{"formula": "regular Si-O bond near the interface of nitrided SiO2 on Si(001)", "case": "0.9 Å into the amorphous SiO2 from interface 1, total charge 0, reaction: among the atoms of Si-O + H2, a step that breaks H-H and forms Si-H and O-H", "xc": "RPBE", "remark": "one path at one site in one model; not checked against measurements", "energy change from the isolated neutral site and gaseous H2 to the initial state [eV]": 0.16, "final-state energy relative to the isolated neutral site and gas-phase H2 [eV]": 2.54}
{"formula": "oxygen vacancy (V_O) close to the interface between amorphous SiO2 and amorphous InGaZnO4", "case": "3.1 Å into the amorphous InGaZnO4 from interface 2, total charge 0, reaction: the O vacancy + H2 → 2 H on its cations", "xc": "DFT (r2SCAN)", "remark": "one path at one site in one model; an end point may not be fully relaxed; the path dips below its start; the reactants have a lower arrangement; not checked against measurements", "energy change from the isolated neutral site and gaseous H2 to the initial state [eV]": 1.16}
{"formula": "V_O near an interface of HfO2/SiO2/Si(110)", "case": "1.9 Å into the amorphous SiO2 from interface 1, the upper (110) face of Si against SiO2, total charge 0, reaction: Si-Si + H2 → Si-H + H-Si", "xc": "DFT (r2SCAN)", "remark": "one path at one site in one model; not checked against measurements", "energy change from the isolated neutral site and gaseous H2 to the initial state [eV]": 0.41, "relative energy of the transition state (zero: separated neutral site and H2 gas molecule) [eV]": 2.13, "final-state energy relative to the isolated neutral site and gas-phase H2 [eV]": -0.10}
{"formula": "near-interface regular Ga–O bond, a-Al2O3 on a-InGaZnO4", "case": "2.3 Å into the amorphous InGaZnO4 from interface 1, total charge 0, reaction: among the atoms of Ga-O + H2, a step that breaks Ga-O, In-O, In-O, In-O, Zn-O, Zn-O, Zn-O, O-Al and H-H and forms In-O, In-O, Zn-O, Zn-H, Zn-O, O-H and O-Al", "xc": "RPBE", "remark": "one path at one site in one model; may include a change elsewhere in the stack; not checked against measurements", "energy change from the isolated neutral site and gaseous H2 to the initial state [eV]": 0.98, "final-state energy relative to the isolated neutral site and gas-phase H2 [eV]": 1.90}
{"formula": "oxygen vacancy (V_O) close to the interface between amorphous Al2O3 and amorphous InGa3Zn2O8", "case": "1.2 Å into the amorphous Al2O3 from interface 1, total charge 0, reaction: the O vacancy + H2 → 2 H on its cations", "xc": "RPBE", "remark": "one path at one site in one model; not checked against measurements", "energy change from the isolated neutral site and gaseous H2 to the initial state [eV]": 1.03, "relative energy of the transition state (zero: separated neutral site and H2 gas molecule) [eV]": 1.63}
{"formula": "oxygen vacancy (V_O) close to the interface between amorphous HfO2 and amorphous SiO2", "case": "1.5 Å into the amorphous SiO2 from interface 1, total charge 0, reaction: the O vacancy + H2 → 2 H on its cations", "xc": "hybrid DFT (HSE06)", "remark": "one path at one site in one model; the H2 is bound to the site; not checked against measurements", "energy change from the isolated neutral site and gaseous H2 to the initial state [eV]": 0.10, "relative energy of the transition state (zero: separated neutral site and H2 gas molecule) [eV]": 0.25, "final-state energy relative to the isolated neutral site and gas-phase H2 [eV]": -0.56}